Simulation summary

r2SCAN meta-GGA gives Au on Si's site next to N on Si's site in diamond cubic Si [Fd-3m] (charge +1, Cs symmetry, local vibrational mode: the highest of 2) a KE(defect N)/KE(mode) of 0.78, a greater of the fractional contributions to the mode kinetic energy from the 2 Si neighbours 1.86 Å away from the N of the defect of 0.09, a squared amplitude of the normalised mass-weighted eigenvector on a Si atom 1.86 Å from the defect N, smaller of 2 such values of 0.09 and an angular deviation from ⟨110⟩ of the motion of the nitrogen atom in the defect of 0 deg. r2SCAN meta-GGA gives the Mg–H complex (Mg_Si–H_i) in 4H-SiC [P63mc] (4H polytype, charge 0, C1 but nearly Cs symmetry, local vibrational mode: the 3rd highest of 3, in a phonon gap) (remark: less sure, as it changed much in a smaller cell) a KE(defect H)/KE(mode) of 0.36, a modal KE fraction (nearby C, maximum of 3 values) of 0.10, a fractional contribution of a nearby carbon atom to the kinetic energy of the mode (2nd highest of 3 such contributions) of 0.10, a fractional contribution to the mode kinetic energy from a Mg neighbour 1.74 Å away from the H of the defect of 0.04, a fractional contribution of a nearby carbon atom to the kinetic energy of the mode (3rd highest of 3 such contributions) of 0.03 and a vibration angle of the defect's H atom with respect to the c-axis of 89 deg. r2SCAN meta-GGA gives a Li-for-Ga substitution (LiGa) in GaN (charge 0, Cs but nearly C3v symmetry, local vibrational mode: the highest of 5, mainly a stretch of N-Li, in a phonon gap) a mode kinetic energy fraction on N at 1.99 Å from the defect's Li of 0.54, a mode kinetic energy fraction on N at 1.95 Å from the defect's Li of 0.14 and a KE(defect Li)/KE(mode) of 0.13. r2SCAN meta-GGA gives the Al–Si complex (AlGa–SiGa) in InGaZnO4 [P2/m] (Ga and Zn ordered in rows, charge +1, C1 but nearly Cs symmetry, local vibrational mode: the 2nd highest of 6) a KE(defect Si)/KE(mode) of 0.44, a fraction of the mode's kinetic energy on an O atom 1.66 Å from the defect's Si (larger fraction of 2 such atoms) of 0.26 and a kinetic energy distribution (KED) fraction for the more weakly contributing of 2 O atoms located 1.66 Å from the defect Si of 0.25. r2SCAN meta-GGA gives the H–O complex (H_i–O_i) in alpha-Al2O3 [R-3c] (charge -1, C1 symmetry, local vibrational mode: the 5th highest of 5) (remark: may lie within the host's longitudinal optical band) a fraction of the mode's kinetic energy on a nearby Al atom of 0.03. r2SCAN meta-GGA gives the Si–vacancy complex (SiHf–VO) in monoclinic HfO2 [P21/c] (charge +2, at a 3-fold site of O and a 4-fold site of O, C1 symmetry, local vibrational mode: the 2nd highest of 2) (remark: may lie within the host's longitudinal optical band) a KE(defect Si)/KE(mode) of 0.28, a fraction of the mode's kinetic energy on an O atom 1.67 Å from the defect's Si (larger fraction of 2 such atoms) of 0.22, a kinetic energy distribution (KED) fraction for the more weakly contributing of 2 O atoms located 1.67 Å from the defect Si of 0.16, a mode kinetic energy fraction on O at 1.69 Å from the defect's Si of 0.10 and a mode kinetic energy fraction on O at 1.70 Å from the defect's Si of 0.02. r2SCAN meta-GGA gives the B–P complex (BSi–PSi) in quartz (SiO2) [P3221] (charge 0, C1 symmetry, local vibrational mode: the 4th highest of 6, mainly a stretch of O-P, in a phonon gap) a mode kinetic energy fraction on O at 1.58 Å from the defect's P of 0.47, a mode kinetic energy fraction on O at 1.57 Å from the defect's P of 0.15 and a KE(defect P)/KE(mode) of 0.13. r2SCAN meta-GGA predicts that N on Ge's site in diamond-cubic Ge [Fd-3m] (at the measured lattice, charge 0, Td symmetry, local vibrational mode: the only one, 3-fold degenerate) (remark: the cell may be too small; may depend on the cell's size and k-points) has a KE(defect N)/KE(mode) of 0.86, a kinetic energy fraction of the mode localised on the largest contributor of the 4 Ge neighbours at 2.14 Å from the defect N of 0.03, a fraction of the mode's kinetic energy on a Ge atom 2.14 Å from the defect's N atom (2nd largest fraction among 4 such atoms) of 0.03, a mode KE fraction on one Ge at 2.14 Å from defect N (3rd highest of 4 values) of 0.03 and a 4th largest fractional contribution to the mode kinetic energy among the 4 Ge neighbours 2.14 Å away from the N of the defect of 0.03. r2SCAN meta-GGA gives Si on N's site next to interstitial H in β-Si3N4 [P63/m] (charge 0, C1 but nearly Cs symmetry, local vibrational mode: the 2nd highest of 2, a bend or wag of H across its bond to Si, in a phonon gap) a KE(defect H)/KE(mode) of 0.67, a fractional contribution to the mode kinetic energy from a Si neighbour 1.48 Å away from the H of the defect of 0.07 and a vibration angle of the defect's H atom with respect to the c-axis of 89 deg. r2SCAN meta-GGA gives the Ta–H complex (Ta_Hf–H_i) in HfZrO4 [Pc] (polar orthorhombic phase, Hf and Zr in alternate (001) planes, charge 0, C1 symmetry, local vibrational mode: the 3rd highest of 3) a KE(defect H)/KE(mode) of 0.94 and a mode kinetic energy fraction on O at 2.21 Å from the defect's H of 0.02. r2SCAN meta-GGA gives the Al–H complex (Al_Y–H_i) in cubic Y2O3 [Ia-3] (charge +1, C1 symmetry, local vibrational mode: the 3rd highest of 6, a bend or wag of H across its bond to O) (remark: the structure may be metastable in r2SCAN) a KE(defect H)/KE(mode) of 0.93, a mode kinetic energy fraction on O at 0.98 Å from the defect's H of 0.03 and an angular deviation from ⟨110⟩ of the motion of the hydrogen atom in the defect of 4 deg. r2SCAN meta-GGA predicts that interstitial H next to interstitial O in zinc-blende SiGe [F-43m] (an ordered alloy, charge -1, Cs symmetry, local vibrational mode: the 3rd highest of 8, shared by the defect's O and H) has a KE(defect O)/KE(mode) of 0.43, a KE(defect H)/KE(mode) of 0.32, a fractional contribution to the mode kinetic energy from a Si neighbour 1.60 Å away from the H of the defect of 0.24 and an angular deviation from ⟨111⟩ of the motion of the oxygen atom in the defect of 16 deg. r2SCAN meta-GGA predicts that the H–O complex (H_i–O_i) in c-In2O3 (charge +1, C1 symmetry, local vibrational mode: the 2nd highest of 4, a bend or wag of H across its bond to O) has a KE(defect H)/KE(mode) of 0.99 and an angular deviation from ⟨110⟩ of the motion of the hydrogen atom in the defect of 5 deg. r2SCAN meta-GGA predicts that Cu on Zn's site next to interstitial H in wurtzite ZnO [P63mc] (charge 0, Cs symmetry, local vibrational mode: the highest of 4, mainly a stretch of O-H) has a KE(defect H)/KE(mode) of 0.94, a mode kinetic energy fraction on O at 0.99 Å from the defect's H of 0.06 and a vibration angle of the defect's H atom with respect to the c-axis of 66 deg.